| crystal | space group | system | functional | remark | result |
|---|---|---|---|---|---|
| reaction Zr(CH3O)(MeCp)2* → Zr(CH3O)(MeCp)* + (MeCp)* on Si-terminated ZrSi2(021) (axes c < a < b) | - | - | harmonic transition-state theory on RPBE//rev-vdW-DF2 | a much lower path may exist | log10 of the forward rate constant in s⁻¹ (200 °C) -0.1; log10 of the forward rate constant in s⁻¹ (300 °C) 2.2; log10 of the forward rate constant in s⁻¹ (400 °C) 3.8; log10 of the backward rate constant in s⁻¹ (300 °C, per site at unit coverages) -2.6 |
| bare (100) surface of ZrN | - | ordered monolayer of the amine C6H7N (R-NH2 → RNH2*, R = phenyl), 4.77 molecules/nm², 2 per cell | r2SCAN+rVV10 on rev-vdW-DF2 geometries | not checked against measurements | reaction energy per molecule (from the uncoated surface and the gas, negative if favourable) -1.18 eV; work function of the uncoated surface 2.29 eV |
| gaseous Pt(CO)2(NMe3)⁺ | - | doublet, cation of: dicarbonyl(trimethylamine)platinum | ωB97X-D3(BJ) | - | Hirshfeld charge on the Pt atom 0.32 e; least positive Hirshfeld charge on one carbonyl ligand 0.13 e; most positive Hirshfeld charge on one carbonyl ligand 0.15 e; Hirshfeld charge on the trimethylamine ligand 0.40 e; Hirshfeld spin population on the Pt atom 0.69; lowest Hirshfeld spin population on one carbonyl ligand 0.10 |
| hydroxylated α-Al2O3(1-102), with 4.1 terminal OH and 4.1 bridging OH per nm² | - | S atom (in SH; bonded to H, and to Al of the surface; accepting an H bond from O) of reacted H2S (split into SH (on Al) and H (on O)), coverage 0.82 per nm² | HSE06 ΔSCF on r2SCAN+rVV10 geometries | not checked against measurements; other products may be lower | core-level S 2p3/2 binding-energy shift (relative to S bonded to 2 H in gaseous H2S) -3.52 eV |
| an extra Ca atom in amorphous ZrO2 | - | Fermi level at mid-gap | HSE06 on r2SCAN geometries | not checked against measurements; a learned potential made the glass | most stable charge state 2 e |
| reaction MoP* → Mo* + P* on Mo/N-terminated β-Mo2N(001) | - | - | rev-vdW-DF2 | this method missed its lab check | activation barrier from the adsorbed reactant 0.56 eV |
| isolated slab with 8 metal-atom layers built from bulk P21/c HfO$_{2}$ in the ($\bar{1}$01) orientation | - | 3 HCl adsorbed on each surface per 35 Å² cell | r2SCAN+rVV10 | not checked against measurements; some molecules are loosely bound and turn easily; sensitive to the arrangement of H | change in ionisation energy from the bare film (from the bulk band edge, mean of both faces) 1.75 eV |
| isolated slab with 6 metal-atom layers built from bulk P21/c Hf$_{0.5}$Zr$_{0.5}$O$_{2}$ in the ($\bar{1}$11) orientation | - | Hf and Zr in alternate planes, with 2 H2O taken up on each face, doped with 2 N for O and 1 O vacancy per 44 Å² cell, dopants in the middle layers | one-shot HSE06 on r2SCAN+rVV10 orbitals and geometries | not checked against measurements; sensitive to the arrangement of H; the k-mesh can miss a band edge | ionisation energy (face with the higher vacuum level before doping) 7.15 eV; ionisation energy (face with the lower vacuum level before doping) 6.85 eV; electron affinity (face with the higher vacuum level before doping) 2.66 eV; electron affinity (face with the lower vacuum level before doping) 2.36 eV; computed band gap (counting any surface states) 4.49 eV |
| clean Ge(001)-(2×1) | - | reaction GeH3CH3(g) → GeH2CH3* + H* (dissociative adsorption) at the two atoms of one dimer (bare Ge and bare Ge), A = 2.56 nm² per surface cell | r2SCAN+rVV10 | - | zero-point correction to the activation barrier (from the adsorbed state) -0.05 eV; zero-point correction to the transition-state energy (relative to the separated reactants) -0.03 eV; zero-point correction to the adsorption energy before reaction 0.01 eV; zero-point correction to the reaction energy (from the separated reactants to the product) 0.02 eV |
| the fifth transition state in the aqueous cleavage of the Ge-N bond of GeF3-NHGe(OH)3 (a cluster model of the oxidised surface of a nitride of Ge) by HF2⁻ | - | 3 further explicit waters, etchant at 1 mol/L, associative path; at this point: 2 H transfers | ωB97M-V/SMD//B3LYP-D4 | - | Ge-N Wiberg bond order (bond to the leaving group) 0.48; intrinsic atomic orbital charge on the central Ge 1.82 e; intrinsic atomic orbital charge on the leaving N -0.89 e |
| zinc-blende SiGe | F-43m | interstitial Mn, an ordered alloy, charge 0, spin 3/2, about C3v symmetry, nucleus: Ge with 4 Si at 2.38 to 2.40 Å, 4.9 Å from the atom with the most spin | HSE06 | the ground state is unsure | net spin on the atom (in its Voronoi cell) 0.011 electrons; net s spin on the atom (in its PAW sphere) 0.003 electrons; net p spin on the atom (in its PAW sphere) 0.011 electrons; net d spin on the atom (in its PAW sphere) -0.001 electrons |
| clean W(110) surface | - | band of the antisymmetric C-H stretch of CH2 bonded to C and S (mixed with the antisymmetric C-H stretch of CH3 bonded to C; one mode per cell) at the reacting site after the step EtSH → SEt* + H* (EtSH dissociates at a bond to H), in-plane cell area of 1.1 nm² | PBEsol | not checked against measurements; the product may have lower forms | infrared intensity (per cell, field normal to the surface) 0.2 km/mol |
| gaseous La(CF3)2 | - | name: bis(trifluoromethyl)lanthanum | G0W0@ωB97X-D3(BJ)//ωB97X-D3(BJ) | not checked against measurements | binding energy of occupied level 1 (counted from the highest, with levels of like energy grouped) 6.1 eV; binding energy of occupied level 2 (counted from the highest, with levels of like energy grouped) 10.6 eV; binding energy of occupied level 3 (counted from the highest, with levels of like energy grouped) 14.5 eV; binding energy of occupied level 4 (counted from the highest, with levels of like energy grouped) 14.9 eV; binding energy of occupied level 5 (counted from the highest, with levels of like energy grouped) 15.4 eV; binding energy of occupied level 6 (counted from the highest, with levels of like energy grouped) 15.8 eV |
| iridium oxide (IrO$_{2}$) | P4$_{2}$/mnm, No. 136 | interstitial gold ($\mathrm{Au_{i}}$) diffusion | RPBE on r2SCAN geometries | not checked against measurements; a structure wasn't relaxed in its final electronic state | migration barrier (along [001]) 0.08 eV; migration barrier (in all three dimensions) 1.81 eV; solution energy at the highest saddle (against bulk Au) 7.07 eV |
| gallium arsenide (GaAs) | F$\bar{4}$3m, No. 216 | substitutional Zn on the Ga site at a perfect screw dislocation, Burgers vector 1/2⟨110⟩, line along ⟨110⟩, core structure: glide set, reconstructed with a double period, one defect per 16.0 Å of line | dielectric-dependent r2SCAN hybrid on r2SCAN geometries | the same calculation in r2SCAN missed its lab check in Si | binding energy to the dislocation (positive if they attract, charge -1) 0.24 eV |
| CH$_{3}$OH* dissociation to CH$_{3}$O* + H* on the RuAl(110) surface exposing both Al and Ru | - | - | r2SCAN+rVV10//rev-vdW-DF2 | the same calculation in rev-vdW-DF2 missed its lab check; the slab's lower magnetic state isn't used | activation barrier from the adsorbed reactant 0.60 eV; energy of the transition state relative to the gas-phase reactant -0.22 eV |
| product complex of the gas-phase reaction Hf(N(CH3)2)3Cp + HOSiH2OSiH2OH → Hf(OSiH2OSiH2OH)(N(CH3)2)2Cp + HN(CH3)2 | - | singlet; path: direct proton transfer from the second OH; second reactant: a molecular model of a pair of neighbouring silanols; surface modeled: silica | ωB97X-D3(BJ) | - | entropy at 298 K and 1 bar relative to the separated reactants -244.9 J/(mol K); total Hirshfeld charge on the first reactant's atoms 0.36 e |
| a single Ta adatom on monolayer MoTe2 | - | - | rev-vdW-DF2 | the same calculation in r2SCAN+rVV10 missed its lab check on barriers; a closer site of lower spin may have been missed; the adatom is metastable, as it's lower once it enters or rearranges the surface; it may sink or react before it hops | hopping diffusion barrier in the easiest direction 0.618 eV |
| amorphous Ga-Zn mixed oxide with a molar Ga-to-Zn ratio of 1:5 | - | O atom (neighbours Zn at 1.95 Å (which has 3 O), Zn at 1.97 Å (4 O), Zn at 2.02 Å (4 O), Zn at 2.02 Å (4 O); 2.99 Å from the defect) at an O vacancy (charge 0; the missing O was bonded to 2 Ga and 1 Zn; nearest metals Ga at 1.5 Å, Ga at 1.5 Å, Zn at 2.1 Å, Zn at 3.0 Å and Zn at 3.4 Å) | HSE06 ΔSCF on r2SCAN geometries | not checked against measurements; a learned potential made the glass | core-level O 1s binding-energy shift (relative to its element's mean in the defect-free film) 0.14 eV |
| Si-Si bond scission by HF(aq) in Si(OH)$_{3}$-Si(SiH$_{3}$)(GeH$_{3}$)$_{2}$ (a molecular model of SiGe) | - | 3 added explicit waters, c(etchant) = 1 mol/L, along the associative path | PBE0-D3(BJ)/SMD//B3LYP-D4 | this method missed its lab check | Gibbs energy of the reactant complex relative to the separated reactants (25 °C) 9.4 kJ/mol; Gibbs energy of the first transition state relative to the separated reactants (Si-F forms and H transfer, 25 °C) 54.9 kJ/mol; Gibbs energy of the first intermediate relative to the separated reactants (adduct, 25 °C) 39.0 kJ/mol; Gibbs energy of the second transition state relative to the separated reactants (Si-Si breaks, 25 °C) 53.9 kJ/mol; Gibbs energy of the second intermediate relative to the separated reactants (with the bond broken and a new group on the center, 25 °C) 35.9 kJ/mol; Gibbs energy of the product complex relative to the separated reactants (25 °C) -80.5 kJ/mol |
| H-covered Si(001)-2×1, strained by −3.0% in its plane | - | neutral Al atom on Si's site, 2.22 nm² cell | rev-vdW-DF2//r2SCAN+rVV10 | r2SCAN+rVV10 missed its lab check | segregation energy from the ninth atomic layer to the top atomic layer (negative if favourable) -0.27 eV; segregation energy from the ninth atomic layer to the second atomic layer (negative if favourable) -0.04 eV; segregation energy from the ninth atomic layer to the third atomic layer (between the dimer rows) (negative if favourable) -0.24 eV; segregation energy from the ninth atomic layer to the third atomic layer (under a dimer row) (negative if favourable) 0.14 eV; segregation energy from the ninth atomic layer to the fourth atomic layer (between the dimer rows) (negative if favourable) -0.13 eV; segregation energy from the ninth atomic layer to the fourth atomic layer (under a dimer row) (negative if favourable) 0.18 eV |
| gallium nitride (GaN) | - | complex formed by substitutional manganese on the gallium site and substitutional cadmium on the gallium site, ground-state configuration in each charge state | HSE06 | not checked against measurements | relaxation volume (charge -1, Fermi level at the valence band top) 9.6 Å³; relaxation volume (charge -1, Fermi level at the conduction band bottom) 3.5 Å³; slope of the formation energy with tensile biaxial strain in the (001) plane (charge -1, Fermi level at the valence band top) -193 meV/%; slope of the formation energy with tensile strain under uniaxial stress along [100] (charge -1, Fermi level at the valence band top, minimum over orientations) -82 meV/%; slope of the formation energy with tensile strain under uniaxial stress along [100] (charge -1, Fermi level at the valence band top, maximum over orientations) -57 meV/% |
| amorphous Ga-Zn mixed oxide with a molar Ga-to-Zn ratio of 1:1 | - | O atom (bonded to 2 Ga and 1 Zn; 3.30 Å from the defect) at an O vacancy with one H 2.4 Å away (charge -1; as H on metal; the missing O was bonded to 1 Ga and 2 Zn; the metals nearest to the vacant site are Ga at 1.4 Å, Zn at 1.6 Å, Zn at 1.7 Å, Ga at 3.3 Å and Ga at 3.4 Å) | HSE06 on r2SCAN geometries | such values missed their lab check; a learned potential made the glass; metals trap two of the electrons; the sign means little, as η is near 1 | quadrupole coupling C_Q of ¹⁷O 3.94 MHz |
| step Rh(acac)3* → Rh(CH$_{3}$C(O)CHC(CH$_{2}$)O)(acac)2* + H* on the (211) face of rhodium precovered by 4.5 Si atoms per nm² | - | 1.78 nm² cell, acac: acetylacetonate | harmonic transition-state theory on optB88-vdW//rev-vdW-DF2 | the same calculation in rev-vdW-DF2 missed its lab check on clean surfaces' barriers; may be too fast, as any rise to the separated fragments isn't counted | log10 of the forward rate constant in s⁻¹ (200 °C) 7.4; log10 of the forward rate constant in s⁻¹ (300 °C) 8.3; log10 of the forward rate constant in s⁻¹ (400 °C) 9.0; log10 of the reaction probability per collision from the gas (300 °C) 0.0 |
| clean Mo(110) surface | - | surface Mo atom (bonded to H and 10 Mo; level with the adsorbate-free surface's top heavy atom; one of 2 alike) beside the adsorbed product of the step B2H6 → H* + B2H5* (B2H6 dissociates at its B-H bond), surface concentration Γ = 0.89 nm⁻² | r2SCAN ΔSCF on r2SCAN+rVV10 geometries | its lab check passed, but had no case like this; the product may have lower forms | core-level Mo 3d5/2 binding energy (from the Fermi level, calibrated to one measured line) 227.74 eV; core-level Mo 3d5/2 binding-energy shift (relative to the substrate's own line) -0.16 eV; initial-state part of the Mo 3d5/2 shift (relative to the substrate's own line) -0.03 eV; final-state (screening) part of the Mo 3d5/2 shift (relative to the substrate's own line) -0.13 eV |
| H transfer to the surface (SiH$_{2}$I$_{2}$* → SiHI$_{2}$* + H*) on the Si-terminated Mo$_{3}$Si(110) slab with a preadsorbed O layer of 17.0 atoms nm⁻² | - | in-plane cell area 1.35 nm² | r2SCAN+rVV10//rev-vdW-DF2 | the same calculation in rev-vdW-DF2 missed its lab check on clean surfaces' barriers; the surface itself rearranges; the layer rearranges into a lower form than its reference; it may split as it lands; the layer has a lower arrangement that the search missed; the barrier may be too high, as the path starts above the reactants' lowest state; the saddle has no imaginary mode on a rigid slab; counts from the reactant's rearranged layer; the top may be too high, as its layer is in a higher form than the reactant's; the search may have missed a lower arrangement of the layer; may include a further rebuilding of the surface; the saddle is mainly another motion than the bond's breaking | activation barrier from the adsorbed reactant 1.42 eV |
| bare monoclinic ZrO2(-111) | - | ordered monolayer of C6H6O (R-OH → RO* + H*, R = phenyl, H* on a surface anion), 4.51 molecules per nm², 2 per cell | optB88-vdW on rev-vdW-DF2 geometries | not checked against measurements | reaction energy per molecule (from the uncoated surface and the gas, negative if favourable) -1.71 eV |
| 4H-SiC | - | complex formed by a silicon vacancy defect and substitutional titanium on the silicon site, ground-state configuration in each charge state | HSE06 | not checked against measurements | lowest principal value of the elastic dipole (positive if it expands the crystal) (charge -2, Fermi level at the valence band top) 7.5 eV; middle principal value of the elastic dipole (positive if it expands the crystal) (charge -2, Fermi level at the valence band top) 11.4 eV; highest principal value of the elastic dipole (positive if it expands the crystal) (charge -2, Fermi level at the valence band top) 16.5 eV |
| α-cristobalite SiO2(101) with 4.9 single silanols per nm², then modified (added HCl: 0.6 per nm²) | - | recoil ejection of SiCl from the surface, kick along the outward normal to the group SiCl as a whole, which has 3 Si-O bonds to the surface and whose Si lies 3.51 Å below the highest atom, 1.63 nm² cell at 0 K, one trajectory after a recoil of 41.5 eV | r2SCAN molecular dynamics | - | magnetic moment within the SiCl's atomic spheres (at 4.82 fs) 0.00 μB; magnetic moment within the SiCl's atomic spheres (at 9.72 fs) 0.00 μB; magnetic moment within the SiCl's atomic spheres (at 14.73 fs) 0.25 μB; magnetic moment within the SiCl's atomic spheres (at 20.75 fs) 0.29 μB; magnetic moment within the SiCl's atomic spheres (at 26.05 fs) 0.05 μB; magnetic moment within the SiCl's atomic spheres (at 32.43 fs) 0.00 μB |
| gas-phase dissociative electron attachment e⁻ + La(SiMe3)Cl2 → La(SiMe3)Cl⁻ + Cl | - | - | B2GP-PLYP-D3(BJ)//ωB97X-D3(BJ) | not checked against measurements | thermochemical threshold energy at 0 K 4.31 eV |
| H2O attack on the Si–Si bond of the silicon model cluster Si(OH)$_{3}$–Si(OH)$_{3}$ in aqueous solution | - | +3 explicit H2O, pure H2O, associative | r2SCAN-D4/SMD//B3LYP-D4 | this method missed its lab check | Gibbs energy barrier at 25 °C (largest rise from the reactants or any minimum reached first) 105.2 kJ/mol; log10 of the Eyring rate per bond in s⁻¹ (25 °C, in pure water) -5.6 |
| single cobalt adatom on Cu(111) whose surface layer is a quarter Sn | - | - | PBEsol | the same calculation in r2SCAN+rVV10 missed its lab check on metal adatoms; the added element's arrangement is assumed | adsorption energy from the free atom (negative if bound) -3.560 eV |